Task: estimate the r²SCAN+SOC result for TiIrGeSi (space group P4mm).
Answer: formation energy from the elements -0.36 eV per atom

Q: What does MS0 give for Hf3NbCN3 (space group Pmmm)?
A: The formation energy from the elements is -1.41 eV per atom.

Q: What does BEEF-vdW give for LiGaSn (space group Fmmm) (remark: doubtful: it relaxed to a cell whose proportions differ from the given one's by over 8%)?
A: The formation energy from the elements is -0.13 eV per atom.

Q: What does GGA-PBEsol give for CsVBr6 (space group C2/m)?
A: The formation energy from the elements is -1.09 eV per atom.